Simulation summary

| crystal | symmetry | case | method | remark | result | observed |
|---|---|---|---|---|---|---|
| SrTaNO2 | #26 | -2% uniaxial strain along [010] | r2SCAN | - | photon energy at which the absorption coefficient reaches 10 μm⁻¹ 3.105 eV; reflectance at 589 nm 22.43 %; refractive index at 589 nm 2.789; 589 nm extinction coefficient 0.156; refractive index at 193 nm 2.000; 193 nm extinction coefficient 1.271 | - |
| LiGa2PSe2 | #119 | - | HSE06 | - | photon energy at which the absorption coefficient reaches 10 μm⁻¹ 3.496 eV; reflectance at 589 nm 21.15 %; refractive index at 589 nm 2.703; 589 nm extinction coefficient 0.000; refractive index at 193 nm 2.433; 193 nm extinction coefficient 1.913 | - |
| MgY2HfO6 | R3 | - | HSE06 | - | photon energy at which the absorption coefficient reaches 10 μm⁻¹ 6.770 eV; reflectance at 589 nm 10.87 %; refractive index at 589 nm 1.984; 589 nm extinction coefficient 0.000; refractive index at 193 nm 2.533; 193 nm extinction coefficient 0.004 | - |
| AlHf2NbO8 | #119 | -2.4% biaxial strain in the (001) plane, other dimensions held | DD-RSH-CAM | - | photon energy at which the absorption coefficient reaches 10 μm⁻¹ 6.737 eV; reflectance at 589 nm 10.40 %; refractive index at 589 nm 1.952; 589 nm extinction coefficient 0.000; refractive index at 193 nm 2.388; 193 nm extinction coefficient 0.087 | - |
| Al7N2P5 | #119 | - | HSE06 | - | photon energy at which the absorption coefficient reaches 10 μm⁻¹ 3.414 eV; reflectance at 589 nm 23.83 %; refractive index at 589 nm 2.907; refractive index at 193 nm 2.553; 193 nm extinction coefficient 2.992 | - |
| LaFeO3 | P4mm | - | HSE06 | - | photon energy at which the absorption coefficient reaches 10 μm⁻¹ 3.838 eV; reflectance at 589 nm 16.11 %; refractive index at 589 nm 2.341; 589 nm extinction coefficient 0.000; refractive index at 193 nm 2.304; 193 nm extinction coefficient 1.851 | - |
| RbKCdO2 | #107 | -1.5% biaxial strain in the (001) plane | r²SCANh | - | photon energy at which the absorption coefficient reaches 10 μm⁻¹ 3.888 eV; reflectance at 589 nm 9.357 %; refractive index at 589 nm 1.881; 589 nm extinction coefficient 0.000; refractive index at 193 nm 1.522; 193 nm extinction coefficient 1.355 | - |
| Cd4Hf3SnO12 | P-1 | +3% uniaxial strain along [001] | PBEsol | - | photon energy at which the absorption coefficient reaches 10 μm⁻¹ 3.529 eV; reflectance at 589 nm 17.20 %; refractive index at 589 nm 2.417; 589 nm extinction coefficient 0.004; refractive index at 193 nm 2.301; 193 nm extinction coefficient 1.452 | - |
| InGeP | #156 | - | HSE06 | - | photon energy at which the absorption coefficient reaches 10 μm⁻¹ 2.263 eV; reflectance at 589 nm 35.24 %; refractive index at 589 nm 3.892; 589 nm extinction coefficient 0.328; refractive index at 193 nm 1.506; 193 nm extinction coefficient 2.795 | - |
| ordered Cd0.75Zn0.25S0.75Se0.25 | #38 | - | r²SCANh | - | photon energy at which the absorption coefficient reaches 10 μm⁻¹ 3.381 eV; reflectance at 589 nm 21.07 %; refractive index at 589 nm 2.696; 589 nm extinction coefficient 0.065; refractive index at 193 nm 2.923; 193 nm extinction coefficient 1.465 | - |
| BaSrAgSb | #216 | - | LDA | - | photon energy at which the absorption coefficient reaches 10 μm⁻¹ 0.611 eV; reflectance at 589 nm 48.37 %; refractive index at 589 nm 4.392; 589 nm extinction coefficient 2.226; refractive index at 193 nm 0.834; 193 nm extinction coefficient 1.420 | - |
| SiCl4 | #217 | at 1 GPa | TASK | - | photon energy at which the absorption coefficient reaches 10 μm⁻¹ 8.277 eV; reflectance at 589 nm 4.707 %; refractive index at 589 nm 1.554; 589 nm extinction coefficient 0.000; refractive index at 193 nm 1.719; 193 nm extinction coefficient 0.000 | - |
| cubic PbZrO3 | #221 | - | RS-DDH | - | photon energy at which the absorption coefficient reaches 10 μm⁻¹ 4.131 eV; reflectance at 589 nm 18.03 %; refractive index at 589 nm 2.476; 589 nm extinction coefficient 0.000; refractive index at 193 nm 2.754; 193 nm extinction coefficient 1.608 | PbZrO3 (Pbam): refractive index = 2.18 (at 589 nm, middle principal value) |
| Na2GeSSe2 | Cmc21 | - | r2SCAN | - | photon energy at which the absorption coefficient reaches 10 μm⁻¹ 2.756 eV; reflectance at 589 nm 16.54 %; refractive index at 589 nm 2.371; 589 nm extinction coefficient 0.000; refractive index at 193 nm 2.023; 193 nm extinction coefficient 1.374 | - |
| 2H delafossite YCuO2 | - | - | r2SCAN | - | photon energy at which the absorption coefficient reaches 10 μm⁻¹ 3.140 eV; reflectance at 589 nm 15.77 %; refractive index at 589 nm 2.317; 589 nm extinction coefficient 0.000; refractive index at 193 nm 2.073 | - |
| Cd2Pb3S3Se2 | #166 | - | PBEsol | - | photon energy at which the absorption coefficient reaches 10 μm⁻¹ 1.617 eV; reflectance at 589 nm 48.71 %; refractive index at 589 nm 5.005; 589 nm extinction coefficient 1.724; refractive index at 193 nm 1.148; 193 nm extinction coefficient 1.618 | - |
| LiTiPtGa | #216 | on the lattice of LiZrPtGa | TASK | - | photon energy at which the absorption coefficient reaches 10 μm⁻¹ 1.699 eV; reflectance at 589 nm 60.14 %; refractive index at 589 nm 5.372; 589 nm extinction coefficient 3.648; refractive index at 193 nm 1.066; 193 nm extinction coefficient 2.454 | - |
| rhombohedral S | R-3 | -2.25% biaxial strain in the (11-20) plane | DD-r²SCANH | - | photon energy at which the absorption coefficient reaches 10 μm⁻¹ 4.769 eV; reflectance at 589 nm 16.23 %; refractive index at 589 nm 2.349; 589 nm extinction coefficient 0.000; refractive index at 193 nm 2.479; 193 nm extinction coefficient 1.545 | unstrained S (Fddd): refractive index = 2.038 (native sulphur) |
| LaScAl2O6 | #164 | - | GW (G0W0 from r²SCAN) | - | photon energy at which the absorption coefficient reaches 10 μm⁻¹ 6.200 eV; reflectance at 589 nm 10.32 %; refractive index at 589 nm 1.946; 589 nm extinction coefficient 0.000; refractive index at 193 nm 2.477; 193 nm extinction coefficient 0.247 | - |
| SrAsH | R3m | -0.75% biaxial strain in the (0001) plane | PBEsol | - | photon energy at which the absorption coefficient reaches 10 μm⁻¹ 1.653 eV; reflectance at 589 nm 33.59 %; refractive index at 589 nm 3.474; 589 nm extinction coefficient 0.954; refractive index at 193 nm 1.669; 193 nm extinction coefficient 1.838 | - |
| ε-Bi2O3 | #56 | - | DD-RSH-CAM | - | photon energy at which the absorption coefficient reaches 10 μm⁻¹ 4.609 eV; reflectance at 589 nm 14.66 %; refractive index at 589 nm 2.241; 589 nm extinction coefficient 0.000; refractive index at 193 nm 2.634; 193 nm extinction coefficient 1.332 | Bi2O3 (P21/c): refractive index = 2.45 (at 589 nm) |
| MgCu2GeSe4 | #82 | - | HSE06 | - | photon energy at which the absorption coefficient reaches 10 μm⁻¹ 2.263 eV; reflectance at 589 nm 26.16 %; refractive index at 589 nm 3.072; 589 nm extinction coefficient 0.241; refractive index at 193 nm 2.533; 193 nm extinction coefficient 1.410 | - |
| MgC2 | P42/mnm | +1.6% biaxial strain in the (001) plane | LDA | - | photon energy at which the absorption coefficient reaches 10 μm⁻¹ 4.486 eV; reflectance at 589 nm 15.82 %; refractive index at 589 nm 2.321; 589 nm extinction coefficient 0.000; refractive index at 193 nm 1.721; 193 nm extinction coefficient 2.005 | - |
| Sr2CrTaO6 | #87 | - | HSE06 | not the ground state | photon energy at which the absorption coefficient reaches 10 μm⁻¹ 5.637 eV; reflectance at 589 nm 12.44 %; refractive index at 589 nm 2.090; 589 nm extinction coefficient 0.000; refractive index at 193 nm 2.554; 193 nm extinction coefficient 0.662 | - |
| K2PbSnGeS4 | #8 | on the lattice of K2PbSnGeSe4 | PBEsol | - | photon energy at which the absorption coefficient reaches 10 μm⁻¹ 1.481 eV; reflectance at 589 nm 27.05 %; refractive index at 589 nm 3.038; 589 nm extinction coefficient 0.594; refractive index at 193 nm 1.152; 193 nm extinction coefficient 1.709 | - |
| CuNCO | #6 | - | GW (G0W0 from HSE06) | - | photon energy at which the absorption coefficient reaches 10 μm⁻¹ 2.888 eV; reflectance at 589 nm 19.85 %; refractive index at 589 nm 2.607; 589 nm extinction coefficient 0.000; refractive index at 193 nm 2.124; 193 nm extinction coefficient 1.393 | - |
| gurimite (Ba3V2O8) | - | -0.5% uniaxial strain along [1-100] | r2SCAN | - | photon energy at which the absorption coefficient reaches 10 μm⁻¹ 4.350 eV; reflectance at 589 nm 12.93 %; refractive index at 589 nm 2.123; 589 nm extinction coefficient 0.000; refractive index at 193 nm 2.146; 193 nm extinction coefficient 0.946 | - |
| CsYbF3 | #221 | - | PBEsol | - | photon energy at which the absorption coefficient reaches 10 μm⁻¹ 8.317 eV; reflectance at 589 nm 5.717 %; refractive index at 589 nm 1.629; 589 nm extinction coefficient 0.000; refractive index at 193 nm 1.805; 193 nm extinction coefficient 0.000 | - |
| InGa4AlAs6 | Pmm2 | - | r2SCAN | - | photon energy at which the absorption coefficient reaches 10 μm⁻¹ 2.182 eV; reflectance at 589 nm 35.79 %; refractive index at 589 nm 3.936; 589 nm extinction coefficient 0.396; refractive index at 193 nm 1.442; 193 nm extinction coefficient 2.772 | - |
| AsF3 | #40 | - | evGW0@PBEsol | - | photon energy at which the absorption coefficient reaches 10 μm⁻¹ 9.552 eV; 589 nm extinction coefficient 0.000 | - |
| ordered Cd0.5Zn0.5Te | #115 | +3% uniaxial strain along [110] | PBEsol | - | photon energy at which the absorption coefficient reaches 10 μm⁻¹ 2.130 eV; reflectance at 589 nm 33.49 %; refractive index at 589 nm 3.692; 589 nm extinction coefficient 0.435; refractive index at 193 nm 1.163; 193 nm extinction coefficient 2.268 | - |
| Sr2ZnAsPO8 | #160 | - | PBEsol | - | photon energy at which the absorption coefficient reaches 10 μm⁻¹ 4.061 eV; reflectance at 589 nm 11.40 %; refractive index at 589 nm 2.020; 589 nm extinction coefficient 0.000; refractive index at 193 nm 2.300; 193 nm extinction coefficient 0.653 | - |